Calculated properties

Crystal	Symmetry	Theory	Result
triclinic Ga27As25N2	P1, No. 1	HSE06	computed fundamental gap including spin–orbit effects 0.78 eV
L12 MgAg3	Pm-3m	r2SCAN	density of states at the Fermi level 0.28 per eV per atom
Ti4MnFe3	P4/mmm	r2SCAN	average volume per atom 12.8 Å³/atom
orthorhombic Ir2TaMg	Pmmm, No. 47	r2SCAN	real part of the dielectric function at 633 nm 7.4; Im(ε) at 633 nm 20
monoclinic RhBaGe	P2_1/c, No. 14	r2SCAN	unscreened intraband plasma energy 1.72 eV; smallest eigenvalue of the unscreened plasma frequency tensor 1.11 eV; lowest plasmon energy 10.66 eV; solar absorptance of an opaque sample 54 %; luminous transmittance T_lum for a 10 nm thin film 40 %; hyperbolic bandwidth 0.00 eV
tetragonal CuIrHf4	P4/mmm, No. 123	r2SCAN	unscreened intraband plasma energy 3.52 eV; smallest eigenvalue of the unscreened plasma frequency tensor 2.41 eV; lowest plasmon energy 16.78 eV; solar absorptance of an opaque sample 42 %; luminous transmittance T_lum for a 10 nm thin film 24 %; hyperbolic bandwidth 0.00 eV
orthorhombic InMg5	Cmmm, No. 65	r2SCAN	G 22.4 GPa; elastic modulus (E) 57.3 GPa; Poisson's ratio ν 0.28; volumetric mass density 2.92 g cm⁻³; inverse volume compressibility 42.7 GPa; A^U 0.19
orthorhombic Bi2ClF5	Immm, No. 71	r2SCAN	bismuth 6s occupation number per atom 1.9; Bi 6s-band center vs. VBM (occupied states) -7.60 eV; bismuth 6p occupation number per atom 1.0; Bi 6p-band center vs. VBM (occupied states) -4.08 eV; chlorine 3p occupation number per atom 5.6; Cl 3p-band center vs. VBM (occupied states) -0.76 eV
tetragonal FeW3V4	P4/mmm, No. 123	r2SCAN	average partial charge on vanadium by Bader partitioning 0.75 e; average partial charge on tungsten by Bader partitioning -0.76 e; average partial charge on iron by Bader partitioning -0.72 e
trigonal IrInBaO6	P312, No. 149	r2SCAN	density of states at the Fermi level 0.62 per eV per atom
monoclinic Bi4Zn2Sr3	C2/m, No. 12	r2SCAN+rVV10	Sr 4d partial density of states at the Fermi level per eV per Sr atom 0.10; Zn 3d partial density of states at the Fermi level per eV per Zn atom 0.006; Bi 6s partial density of states at the Fermi level per eV per Bi atom 0.008; Bi 6p partial density of states at the Fermi level per eV per Bi atom 0.28
K3PuO4(OH)2·2H2O	P21/c	r2SCAN+U	dNN(O–H) 0.97 Å; dNN(Pu–O) 1.84 Å; dNN(K–O) 2.69 Å